Simulation summary

Crystal & Space group & Case & Method & Result \\
\hline
cubic Ti$_4$C$_3$N & No. 221 & +1.5% uniaxial strain along [001] & GFN1-xTB (tight binding) & lowest optical phonon at the zone centre (negative if imaginary) 211.8 cm⁻¹ \\
gallium arsenide & - & +1% biaxial strain in the (110) plane & PBEsol & energy relative to the unstrained cell 1.934 meV/atom; mean in-plane stress, positive in tension 1.476 GPa \\
monoclinic Zr$_3$SiO$_8$ & No. 12 & - & PBE & calculated smallest direct gap 2.557 eV \\
ferroelectric lithium niobate & - & +2.25% shear strain between [1-100] and [0001] & PBE & mean distance to the nearest neighbour 1.916 Å; shortest distance from O to its first shell of neighbours 1.869 Å; longest distance from O to its first shell of neighbours 2.272 Å \\
monoclinic Ti$_2$Si$_2$N$_4$SO & No. 8 & -1% biaxial strain in the (001) plane & PBE & energy relative to the unstrained cell 2.739 meV/atom; mean in-plane stress, positive in tension -3.083 GPa \\
trigonal Nb$_2$Mo$_2$CO$_3$ & No. 156 & on the lattice of Nb2Mo2CN3 & SCAN & density of states within about 0.2 eV of the Fermi level 0.522 states/eV per atom \\
monoclinic Ti$_3$VO$_8$ & No. 8 & - & r²SCAN & largest spin moment on one atom 0.754 μB \\
wurtzite indium arsenide & No. 186 & -4.5% biaxial strain in the (0001) plane & PBE & energy relative to the unstrained cell 43.28 meV/atom; mean in-plane stress, positive in tension -5.521 GPa \\